Computed values

Compound & Space group & System & Theory & Remark & Result \\
\hline
Au2CuSn3 & C2/m & +2% uniaxial strain along [010] & PBEsol & doubtful & energy difference ΔE with respect to the unstrained lattice 0.806 meV per atom \\
tetragonal Ni$_{2}$Dy$_{9}$As$_{4}$ & P4/mbm, tetragonal & - & PBE & - & cell volume per atom 23.3 A^3/atom \\